AlTiO3 in R32; r2SCAN; density 4.29 g/cm³; energy above competing phases 77 meV/atom; cohesive energy 6.52 eV/atom